Computed values

We ran MACE-MPA-0 (machine-learned potential) on orthorhombic lanthanum tantalum telluride (LaTaTe4) (space group Cmc21) (remark: without LO-TO splitting) and found that its maximum zone-center phonon frequency (no LO-TO splitting) is 175 cm⁻¹.
We ran r2SCAN on In3AlAs3N (space group R3m) and found that its volume is 23.5 Å3/atom.
We ran PBEsol on tetragonal CaLa2Mg intermetallic (space group P4/mmm) and found that its C13 is 24.15 GPa, its C33 is 27.17 GPa, its C44 is 28.36 GPa, its direction-averaged Drude plasma frequency is 2.678 eV, its Drude ħω_p (ab-plane component) is 2.769 eV and its intraband plasma frequency ωp (E ∥ c) is 2.484 eV.
We ran r2SCAN on orthorhombic AlBN2 (space group Pmn21) (biaxially strained by -0.5% in the (001) plane) and found that its maximum first-shell N–neighbour separation r_max is 1.866 Å and its perpendicular strain ε⊥ along the (001) normal is 0.320 %.
When orthorhombic In2Al2PAs3 (space group Fmm2) is calculated with r2SCAN, the volume is 24.8 Å3/atom.
When orthorhombic ScTaN2O (space group Pmc21) is calculated with LDA (remark: doubtful: it includes the strain energy of another functional's geometry), the heat of formation is -2.16 eV per atom.
We ran r2SCAN on Hf3As4 (space group I-43d) and found that its DOS near EF (about ±0.4 eV) is 0.161 states/eV per atom.
We ran LDA on cubic YAu2Al intermetallic (space group Fm-3m) (remark: without LO-TO splitting) and found that its maximum zone-center phonon frequency (no LO-TO splitting) is 203 cm⁻¹.
We ran LDA on orthorhombic barium silver tin antimonide (BaAgSnSb) (space group Cmcm) and found that its DOS near EF (about ±0.2 eV) is 0.378 states/eV per atom.
When BaNi2Ti2O7 (space group I4/mmm) is calculated with PBEsol (remark: not the ground state), the DOS near EF (about ±0.4 eV) is 0.203 states/eV per atom, the spin polarisation in the vicinity of the Fermi level is 1.40 % and the maximum local spin moment is 1.428 μB.
When rhombohedral scandium indium telluride (Sc2InTe) (space group R3m) is calculated with r2SCAN, the c-axis resistivity scaling figure of merit (ρ0λ) is 30.88 10⁻¹⁶ Ω m².
We ran AM05 on orthorhombic NiGe (space group Pnma) (+1.6% biaxial strain in the (010) plane) and found that its DOS near EF (about ±0.2 eV) is 0.312 states/eV per atom, its strain energy per atom is 1.922 meV per atom and its mean biaxial stress (tension positive) is 1.620 GPa.